formula & case & theory & remark & result \\
\hline
bare Cu(111) & RuO4 adsorbed on a full inhibitor layer of 1-octanethiol (bound by OctSH → C8H17S* + ½ H2; 6.1 per nm²), 1.48 nm² cell & optB88-vdW//r2SCAN+rVV10 & not checked against measurements & molecular E$_{ads}$, negative for exothermic adsorption -0.78 eV \\
a-SiO$_{2}$ (4.1 OH/nm²) & reaction O-H* + Ru(tmm)(CO)3 → O-Ru(CO)3(tmm·H)* (Ru(tmm)(CO)3 = tricarbonyl(trimethylenemethane)ruthenium) at a full inhibitor layer of phenol (bound by phenol + OH* → C6H5O* + H2O; 4.1 per nm²), less one molecule per cell,, 1.45 nm² surface unit cell, gas-phase pressure of 10 Pa & transition-state theory on HSE06-D3(BJ)//r2SCAN+rVV10 & not checked against measurements; from a constrained structure, not a true saddle; one patch of a glass that a learned potential made; the product can fall back, so it assumes a further step that takes 1 s; the slab has a lower form; with estimated vibrations & log10 of the site-normalized net reaction rate in s⁻¹ at 150 °C, with competing channels neglected -32.5; log10 of the site-normalized net reaction rate in s⁻¹ at 250 °C, with competing channels neglected -29.0; log10 of the site-normalized net reaction rate in s⁻¹ at 350 °C, with competing channels neglected -26.7 \\
bare tungsten(110) & tetrakis(dimethylamido)hafnium adsorbed on a full inhibitor layer of hexanethiol (bound by HexSH → C6H13S* + ½ H2; 6.1 per nm²), in-plane cell area 1.48 nm² & transition-state theory on optB88-vdW//r2SCAN+rVV10 & not checked against measurements; with estimated vibrations & base-10 logarithm of the rate constant for desorption of the intact molecule in s⁻¹ at 150 °C 12.0 \\
bare Mo(110) & reaction Mo(CO)6 → Mo(CO)5* + CO* at a full inhibitor layer of 3-hexyne (bound by hexyne → C6H9* + ½ H2; 3.3 per nm²), less one molecule per cell,, 1.54 nm² cell & r2SCAN+rVV10 & not checked against measurements; other bonds change too; the inhibitors move aside, over an unknown barrier & reaction energy before product desorption, relative to the separated reactants -3.72 eV \\
H/Si$_{0.5}$Ge$_{0.5}$(100)-(2×1) (two H per dimer, one on each atom) & reaction Si-H* + MoOCl4 → Si-Cl* + MoHOCl3, 1.22 nm² surface unit cell, gas-phase pressure of 10 Pa & transition-state theory on HSE06-D3(BJ)//r2SCAN+rVV10 & r2SCAN+rVV10 missed its lab check on sticking probabilities; a higher saddle may lie on the way; a lower path may exist; an electron probably moves on adsorption; its electronic state is in doubt; one random arrangement of the alloy & log10 of the rate constant from the adsorbed state in s⁻¹ at 250 °C 6.4 \\
bare ruthenium(0001) & reaction Ru(acac)3 → C15H20O6Ru* + H* (by C-H scission; Ru(acac)3 = tris(acetylacetonato)ruthenium) at a full inhibitor layer of acetic acid (bound by AcOH → C2H3O2* + ½ H2; 7.6 per nm²), less one molecule per cell,, 1.57 nm² surface unit cell, gas-phase pressure of 10 Pa & transition-state theory on r2SCAN+rVV10 & not checked against measurements; with estimated vibrations & Arrhenius activation energy for reaction from the adsorbed state (250 °C) 1.08 eV; base-10 logarithm of the Arrhenius A factor for reaction from the adsorbed precursor state in s⁻¹ at 250 °C 9.0; log10 of the rate constant from the adsorbed state in s⁻¹ at 250 °C -1.4; log10 k$_{r}$ (reverse reaction, k$_{r}$ in s⁻¹) at 250 °C 8.0; log10 of the reaction probability per surface collision at 250 °C -11.2 \\
amorphous HfO$_{2}$ with 6.7 × 10¹⁴ F atoms/cm² & reaction HfCl4 → HfCl3* + Cl* at a full inhibitor layer of aniline (bound by aniline → aniline*; 3.3 per nm²), less one molecule per cell,, 1.19 nm² surface unit cell, gas-phase pressure of 10 Pa & transition-state theory on r2SCAN+rVV10 & not checked against measurements; a lower path may exist; from a constrained structure, not a true saddle; in the adsorbed product the ligand only bridges to the surface; one patch of a glass that a learned potential made; the product can fall back, so it assumes a further step that takes 1 s; the rate leaves out the wait in a deeper state, so may be far too fast; the slab has a lower form; the top may be a constrained point on the way into the layer; the top of the way in, as none of the reaction's own was located; with estimated vibrations & log10 of the site-normalized net reaction rate in s⁻¹ at 150 °C, with competing channels neglected 4.0; log10 of the site-normalized net reaction rate in s⁻¹ at 250 °C, with competing channels neglected 3.5; log10 of the site-normalized net reaction rate in s⁻¹ at 350 °C, with competing channels neglected 0.9 \\
bare W(110) versus hydroxylated hexagonal La2O3(0001), with 10.0 OH per nm² & initial uptake of tetrakis(dimethylamido)hafnium with no inhibitor, under 10 Pa of precursor & transition-state theory on optB88-vdW//r2SCAN+rVV10 (no better than guessing on published processes) & r2SCAN+rVV10 missed its lab check on sticking probabilities; first steps on ideal surfaces, not a film's selectivity; the slab has a lower form; this approach missed its lab check on selectivity; uptake on W(110) may be too high & log10 of the uptake rate ratio of W(110) to La$_{2}$O$_{3}$ at 150 °C 0.0; log10 of the uptake rate ratio of W(110) to La$_{2}$O$_{3}$ at 250 °C 0.0; log10 of the uptake rate ratio of W(110) to La$_{2}$O$_{3}$ at 350 °C 0.0 \\
model native oxide of W: a-WO$_{3}$, 4.1 OH nm⁻² & reaction O-H* + Ru(chd)(CO)3 → O-Ru(CO)3(chd·H)* (Ru(chd)(CO)3 = tricarbonyl(1,3-cyclohexadiene)ruthenium), 1.46 nm² surface unit cell, gas-phase pressure of 10 Pa & transition-state theory on HSE06-D3(BJ)//r2SCAN+rVV10 & r2SCAN+rVV10 missed its lab check on sticking probabilities; a higher saddle may lie on the way; one patch of a glass that a learned potential made; the product can fall back, so it assumes a further step that takes 1 s & log10 of the site-normalized net reaction rate in s⁻¹ at 150 °C, with competing channels neglected -4.7; log10 of the site-normalized net reaction rate in s⁻¹ at 250 °C, with competing channels neglected -6.7; log10 of the site-normalized net reaction rate in s⁻¹ at 350 °C, with competing channels neglected -8.0; log10 of the site-normalized net reaction rate in s⁻¹ at 450 °C, with competing channels neglected -8.9 \\
hydroxylated hexagonal La2O3(0001), with 10.0 OH per nm² & reaction O-H* + RuO4 → O-RuO3(OH)*, 1.20 nm² cell & r2SCAN+rVV10 & not checked against measurements; the slab has a lower form; the surface has many forms, and lower ones may exist & adsorbed-product state energy with respect to the isolated reactants (with annealing of the surface) -0.72 eV \\
bare TiN(100) surface & reaction AlHMe2 → C2H6Al* + H* (by C-H scission, on the surface's metal atoms; AlHMe2 = hydridodimethylaluminium) at a full inhibitor layer of aniline (bound by aniline → C6H6N* + ½ H2; 4.5 per nm²), 1.78 nm² surface unit cell, gas-phase pressure of 10 Pa & transition-state theory on r2SCAN+rVV10 & not checked against measurements; an unconfirmed saddle; assumes that the H is carried off; other bonds change too; with estimated vibrations & log10 of the site-normalized net reaction rate in s⁻¹ at 150 °C, with competing channels neglected -22.8; log10 of the site-normalized net reaction rate in s⁻¹ at 250 °C, with competing channels neglected -18.9; log10 of the site-normalized net reaction rate in s⁻¹ at 350 °C, with competing channels neglected -16.2 \\
a-InGaZnO$_{4}$ (6.9 OH/nm²) & reaction O-H* + Ru(PhEt)(Et-chd) → O-Ru(Et-chd)(PhEt·H)* (Ru(PhEt)(Et-chd) = (1-ethyl-1,4-cyclohexadiene)(ethylbenzene)ruthenium), 1.16 nm² surface unit cell, gas-phase pressure of 10 Pa & transition-state theory on HSE06-D3(BJ)//r2SCAN+rVV10 & r2SCAN+rVV10 missed its lab check on sticking probabilities; a higher saddle may lie on the way; a lower path may exist; an unconfirmed saddle; crowded by its periodic images; from a constrained structure, not a true saddle; one patch of a glass that a learned potential made; the slab has a lower form; with estimated vibrations & log10 of the rate constant from the adsorbed state in s⁻¹ at 250 °C -2.4 \\
W(110)(2×1)-O with O at θ = 0.5 in threefold hollows compared to a-SiO$_{2}$ with 4.1 OH per nm² & initial uptake of bis(cyclopentadienyl)ruthenium with no inhibitor, under 10 Pa of precursor & transition-state theory on r2SCAN+rVV10 (no better than guessing on published processes) & this method missed its lab check on sticking probabilities; first steps on ideal surfaces, not a film's selectivity; one patch of a glass that a learned potential made; the slab has a lower form; this approach missed its lab check on selectivity; uptake on O-covered W may be too high & log10[R(O-covered W)/R(SiO$_{2}$)] at T = 150 °C 16.4; log10[R(O-covered W)/R(SiO$_{2}$)] at T = 250 °C 12.4; log10[R(O-covered W)/R(SiO$_{2}$)] at T = 350 °C 9.7 \\
bare Pt(111) & reaction C6H15O3Si* → C6H14O3Si + H* at a full inhibitor layer of trimethoxy(propyl)silane (bound by Si(nPr)(OMe)3 → SiC6H15O3* + ½ H2; 1.8 per nm²), 1.67 nm² cell & r2SCAN+rVV10 & this method missed its lab check on layers' densities and losses & E$_{a}$ 0.82 eV; heat of reaction at the DFT energy level (ΔE), to adsorbed products 0.35 eV; ΔE$_{r}$ (gaseous product desorbed) 2.05 eV; energy required to desorb the gaseous product 1.70 eV \\
Co(0001) surface with a full monolayer of hydrogen adsorbed at fcc sites & MoO2Cl2 adsorbed, in-plane cell area 0.84 nm² & r2SCAN+rVV10 & - & shortest O–Co distance between the molecule and the surface (O in the molecule, Co in the surface) 3.32 angstrom; total Bader charge of the adsorbed molecule -0.06 e \\
amorphous TiO2 with 4.1 OH per nm², carrying the product of O-H* + RuCpEt(CO)2 → O-Ru(C5H5)(CO)2* + C2H6 & reaction Ru(C5H5)(CO)2* + H2 → RuH(CO)2* + CpH, 1.46 nm² cell, gas at 10 Pa & transition-state theory on optB88-vdW//r2SCAN+rVV10 & not checked against measurements; one patch of a glass that a learned potential made; with estimated vibrations & log10 of the site-normalized net reaction rate in s⁻¹ at 150 °C, with competing channels neglected -22.1; log10 of the site-normalized net reaction rate in s⁻¹ at 250 °C, with competing channels neglected -17.2; log10 of the site-normalized net reaction rate in s⁻¹ at 350 °C, with competing channels neglected -14.1; log10 of the site-normalized net reaction rate in s⁻¹ at 450 °C, with competing channels neglected -11.5 \\
amorphous MoO3 with 4.1 OH per nm² (a model of molybdenum's native oxide) & reaction O-H* + MoO2Cl2 → O-MoO2Cl* + HCl at a full inhibitor layer of pyridine (bound by pyridine → C5H4N* + H*; 2.0 per nm²), less one molecule per cell,, 1.46 nm² cell & HSE06-D3(BJ)//r2SCAN+rVV10 & not checked against measurements; a structure isn't fully relaxed; one patch of a glass that a learned potential made & reaction energy before product desorption, relative to the separated reactants -0.93 eV \\
a-Al$_{2}$O$_{3}$ (7.2 OH/nm²) & reaction O-H* + Ru(C6H6)(chd) → O-Ru(C6H6)(chd·H)* (Ru(C6H6)(chd) = (benzene)(1,3-cyclohexadiene)ruthenium), 1.11 nm² surface unit cell, gas-phase pressure of 10 Pa & transition-state theory on rev-vdW-DF2//r2SCAN+rVV10 & this method missed its lab check on sticking probabilities; a lower path may exist; includes a surface proton's move; one patch of a glass that a learned potential made; other bonds change too; the product can fall back, so it assumes a further step that takes 1 s; the slab has a lower form & log10 of the site-normalized net reaction rate in s⁻¹ at 150 °C, with competing channels neglected -5.6; log10 of the site-normalized net reaction rate in s⁻¹ at 250 °C, with competing channels neglected -7.4; log10 of the site-normalized net reaction rate in s⁻¹ at 350 °C, with competing channels neglected -8.7; log10 of the site-normalized net reaction rate in s⁻¹ at 450 °C, with competing channels neglected -9.6 \\
bare W-terminated WC(0001) & reaction Ru(tmm)(CO)3 → Ru(tmm)(CO)2* + CO* (Ru(tmm)(CO)3 = tricarbonyl(trimethylenemethane)ruthenium), 0.88 nm² surface unit cell, gas-phase pressure of 10 Pa & transition-state theory on r2SCAN+rVV10 & this method missed its lab check on sticking probabilities; a lower path may exist; the adsorbed molecule has a nearly broken bond; the product can fall back, so it assumes a further step that takes 1 s & log10 of the site-normalized net reaction rate in s⁻¹ at 150 °C, with competing channels neglected -3.0; log10 of the site-normalized net reaction rate in s⁻¹ at 250 °C, with competing channels neglected -2.3; log10 of the site-normalized net reaction rate in s⁻¹ at 350 °C, with competing channels neglected -1.8; log10 of the site-normalized net reaction rate in s⁻¹ at 450 °C, with competing channels neglected -1.4 \\
non-crystalline Si$_{3}$N$_{4}$ with 4.3 surface NH$_{2}$ and 4.3 surface NH per square nanometer & reaction [C8H17O3P]H* + Ru(EtCp)2 → [C8H17O3P]Ru(EtCp)* + EtCpH (Ru(EtCp)2 = bis(ethylcyclopentadienyl)ruthenium) at a full inhibitor layer of octylphosphonic acid (bound by OctPO3H2 + NH2* → PC8H18O3* + NH3; 4.3 per nm²), less one molecule per cell,, 1.16 nm² surface unit cell, gas-phase pressure of 10 Pa & transition-state theory on ωB97M-V//r2SCAN+rVV10 & not checked against measurements; from a constrained structure, not a true saddle; its edge-sharing tetrahedra may be unusually reactive; one patch of a glass that a learned potential made; the product can fall back, so it assumes a further step that takes 1 s; the reference layer relaxed to a lower form; the separated products may be too high; the slab has a lower form; with estimated vibrations & log10 of the site-normalized net reaction rate in s⁻¹ at 150 °C, with competing channels neglected -24.8; log10 of the site-normalized net reaction rate in s⁻¹ at 250 °C, with competing channels neglected -22.6; log10 of the site-normalized net reaction rate in s⁻¹ at 350 °C, with competing channels neglected -18.7 \\
AlN(0001), with NH2 on three in four of the top Al atoms and NH3 on the rest, carrying the product of N-H* + MoO2(acac)2 → N-MoO(OH)(acac)2* & reaction MoO(OH)(acac)2* + H2 → MoHO(OH)(acac)* + Hacac, in-plane cell area 1.00 nm² & optB88-vdW//r2SCAN+rVV10 & not checked against measurements; the polar slab has an unscreened field; the precursor's own reaction is doubtful & reaction energy before product desorption, relative to the separated reactants 0.00 eV; overall energy change of reaction from isolated reactants to isolated products 1.10 eV; energy required to desorb the gaseous product 1.10 eV \\